First-principles data

## Sc<sub>3</sub>Ag<sub>4</sub>Si<sub>4</sub> [Immm]
r2SCAN meta-GGA results
resistivity times mean free path along worst axis: 34.0 ×10⁻¹⁶ Ω m²

## La2Rh5Zn12 [R-3m]
r2SCAN meta-GGA results
colour CIELAB (L*): 79
colour CIELAB (a*): 2
colour CIELAB (b*): 0.00
colour CIELAB (C*): 2

## BiK<sub>2</sub>Rb [P-6m2]
r²SCAN+rVV10 shifted to the HSE06 gap results
refractive index at long wavelengths: 2.80
electronic permittivity: 7.85
refractive index at 589 nm: 2.58
birefringence at long wavelengths: 0.193
birefringence at 589 nm: 0.511
onset of direct absorption at 1 per μm: 0.62 eV

## CaRhCu4 [F-43m]
r2SCAN meta-GGA results
interband ε2 (3 eV): 8.4
interband ε2 (5 eV): 8.3

## Ni<sub>5</sub>Cu<sub>2</sub>Al [Pbam]
r2SCAN meta-GGA results
electrons per atom (filled shells, Ni 3d): 8.9
band centre from the Fermi level (filled shells, Ni 3d): -1.78 eV
electrons per atom (filled shells, Cu 3d): 9.7
band centre from the Fermi level (filled shells, Cu 3d): -3.26 eV
electrons per atom (filled shells, Al 3p): 2.6
band centre from the Fermi level (filled shells, Al 3p): -4.34 eV

## ScOF [Pmmn]
r²SCAN+rVV10 results
mean Bader charge (Sc): 2.15 e
mean Bader charge (O): -1.35 e
mean Bader charge (F): -0.81 e

## Sr<sub>3</sub>Ag<sub>2</sub>Ga<sub>9</sub> [Immm]
r2SCAN meta-GGA results
resistivity times mean free path along worst axis: 43.5 ×10⁻¹⁶ Ω m²

## Ba<sub>2</sub>SnSbTe<sub>5</sub> [Cmc2<sub>1</sub>], Sn-119 Moessbauer spectrometry
r²SCAN+rVV10 results
isomer shift against CaSnO3 or SnO2 (Sn): 2.56 mm/s
quadrupole splitting (Sn): 0.63 mm/s
field gradient Vzz (Sn): -6.75 ×10²¹ V/m²
field gradient's asymmetry (Sn): 0.88